{"formula": "Al₅N₄P", "sg": "I4̄m2", "case": "neutral point defect V_N (site 1 of 2), 50-atom cell, from the pure elements", "xc": "HSE06", "remark": "doubtful: it includes the strain energy of another functional's geometry", "E_form [eV]": 5.22}
{"formula": "Ti₂PdCu₂", "sg": "P4/nmm", "case": "neutral point defect Ti_Pd, 40-atom cell, from the pure elements", "xc": "r2SCAN+D3(BJ)", "E_form [eV]": 2.04}
{"formula": "Ti5Pt4NiGe5", "sg": "Cm", "case": "neutral O interstitial, 45-atom cell, from the pure elements", "xc": "HSE06", "remark": "doubtful: it includes the strain energy of another functional's geometry", "E_form [eV]": -0.30}
{"formula": "ScTaRuIr", "sg": "F4̄3m", "case": "neutral point defect Ru_Sc, 32-atom cell, from the pure elements", "xc": "r2SCAN+SOC", "E_form [eV]": 1.58}
{"formula": "K₂MgSnTe₄", "sg": "I4̄2m", "case": "neutral point defect V_K, 32-atom cell, from the pure elements", "xc": "PBEsol", "remark": "doubtful", "E_form [eV]": 2.80}
{"formula": "double perovskite CaHe₂ZrF₆", "case": "neutral point defect V_Ca, 40-atom cell, from the pure elements", "xc": "LDA", "remark": "doubtful: it includes the strain energy of another functional's geometry", "E_form [eV]": 16.17}
{"formula": "La2Co3RuGe4", "sg": "P-4m2", "case": "neutral Ge vacancy (next to 2 Co and 2 Ru), 30-atom cell, from the pure elements", "xc": "optPBE-vdW", "remark": "doubtful: it includes the strain energy of another functional's geometry", "E_form [eV]": 2.50}
{"formula": "Ti₂Si₃C₅", "sg": "Imm2", "case": "neutral point defect Si_Ti, 50-atom cell, from the pure elements", "xc": "r²SCAN", "E_form [eV]": 0.21}
{"formula": "Ti2MoAl", "sg": "P4/mmm", "case": "neutral Al-on-Ti antisite, 32-atom cell, from the pure elements", "xc": "MACE-MPA-0 (machine-learned potential)", "E_form [eV]": 0.15}
{"formula": "Zr₆RhSn", "sg": "Pm3̄", "case": "neutral point defect V_Rh, 32-atom cell, from the pure elements", "xc": "SCAN+rVV10", "remark": "doubtful: it includes the strain energy of another functional's geometry", "E_form [eV]": 4.03}
{"formula": "TiCu₂Al", "sg": "P2/m", "case": "neutral point defect Al_Cu (next to 4 Al, 6 Cu and 2 Ti), 36-atom cell, from the pure elements", "xc": "r2SCAN+rVV10", "remark": "doubtful: it includes the strain energy of another functional's geometry", "E_form [eV]": -0.61}
{"formula": "ZrI₄", "sg": "C2/c", "case": "neutral point defect V_I (site 3 of 4), 40-atom cell, Zr-rich", "xc": "r2SCAN+rVV10", "remark": "doubtful: it includes the strain energy of another functional's geometry", "E_form [eV]": 1.27}
{"formula": "RbK₂LaBr₆", "sg": "R3", "case": "neutral point defect Kᵢ, 40-atom cell, from the pure elements", "xc": "PBEsol", "E_form [eV]": 0.13}
{"formula": "BaPd6Ge4", "sg": "P-6m2", "case": "neutral Ge vacancy (9-fold site), 33-atom cell, from the pure elements", "xc": "optB88-vdW", "remark": "doubtful: it includes the strain energy of another functional's geometry", "E_form [eV]": 1.32}
{"formula": "K₂TiWN₄", "sg": "I4̄", "case": "neutral point defect Ti_W, 40-atom cell, from the pure elements", "xc": "HSE06", "remark": "doubtful: it includes the strain energy of another functional's geometry", "E_form [eV]": 2.31}
{"formula": "Sc₄SbTe₃", "sg": "Cmmm", "case": "neutral point defect V_Sb, 32-atom cell, from the pure elements", "xc": "LDA", "remark": "doubtful: it includes the strain energy of another functional's geometry", "E_form [eV]": 3.56}